{"compound": "AlGaP₂", "space_group": "Pmc2₁", "system": "(010) surface, 20.0 Å thick", "method": "revPBE+D3(BJ)", "ionization potential [eV]": 5.39}
{"compound": "SnPtS2Se2", "space_group": "C2/m", "method": "PET-OMat-S+D3(BJ) (machine-learned potential)", "bulk modulus [GPa]": 39}
{"compound": "InSc₂YN₄", "space_group": "I4/mmm", "system": "Sn substitutional on Sc (Sn_Sc), 1 in every 8 substituted", "method": "GGA-PBE", "lattice constant a [Å]": 4.706, "lattice constant c [Å]": 9.288, "mean distance from the doped site to its 6 nearest neighbours [Å]": 2.328, "change in volume per atom [%]": 0.431}
{"compound": "Al3As2Sb", "space_group": "P3m1", "system": "Be substituting for Al (next to 4 As), 16.7% Be", "method": "GGA-PBE", "lattice constant a [Å]": 4.075, "lattice constant c [Å]": 10.25, "mean distance from the doped site to its 4 nearest neighbours [Å]": 2.382, "change in volume per atom [%]": -4.406}